Compound; Symmetry; Theory; Heat of formation [eV/atom]
RuRh2Pd; R-3m; PET-OMat-S (machine-learned potential); 0.0
Sr2Ag3Au3Ga8; Immm; PBEsol; -0.3
Ba₂MgB₂S₆; C2/m; PBEsol; -1.3
NdAlSi₂; P-3m1; r²SCAN; -0.5